Calculations on CrZn3P4 (chromium zinc phosphide) (space group C2/m) with r2SCAN+rVV10 yield a density of 4.98 g/cm3, a decomposition energy (negative if stable) of 275 meV atom⁻¹, a cohesive energy per atom of 2.95 eV atom⁻¹ and a N(E_F) of 0.46 per eV per atom.